Calculated properties

low-density a-InGaZnO4 (ρ = 5.53 g/cm³), Ga atom (bonded to 4 O at 1.83 to 1.91 Å), sample 7, generated by quenching, no defect introduced
functional: r²SCAN
remark: such values missed their lab check; a learned potential made the glass
nuclear quadrupole coupling constant C_Q of ⁷¹Ga: -18.3 MHz
electric-field-gradient (EFG) asymmetry η: 0.13